Computed values

Compound & Symmetry & Case & Theory & Remark & Result \\
\hline
clean m-ZrO2(-111) & - & surface Zr atom (bonded to 6 O, and to F of the adsorbate; 1.3 Å below the adsorbate-free surface's top heavy atom) beside reacted HF (split into F (on Zr) and H (on O)), surface concentration Γ = 0.75 nm⁻² & r2SCAN on r2SCAN+rVV10 geometries & other products may be lower & Zr Bader charge (ground state) 2.68 e; final-state Bader charge of Zr, including the core-hole charge 2.73 e \\
bare Cu(111) surface & - & Zr atom (bonded to 4 I, and to 3 Cu of the surface) of intact adsorbed ZrI4, surface concentration Γ = 1.14 nm⁻² & r2SCAN on r2SCAN+rVV10 geometries & - & Zr Bader charge (ground state) 1.71 e; final-state Bader charge of Zr, including the core-hole charge 1.25 e; number of electrons gained by the adsorbate on core-hole formation from Bader analysis, which overestimates the charge transfer 1.25 \\
HfZrO4 & Pc & Cu on Hf's site, polar orthorhombic phase, Hf and Zr in alternate (001) planes, charge -3, atom: Zr with 7 O at 2.06 to 2.28 Å, 3.2 Å from the defect & r2SCAN meta-GGA & - & net Bader charge on Zr in the ground state 2.64 e; Bader charge difference Δq of Zr (defective minus pristine crystal) -0.04 e \\
one Zr atom on free-standing monolayer 1H-TaS2 with one Ta vacancy & - & where it lands & rev-vdW-DF2 & - & Bader partial charge of zirconium 1.83 e; Hirshfeld spin moment of Zr 0.00 μB; total magnetic moment 0 μB; shortest Zr-S distance 2.34 Å \\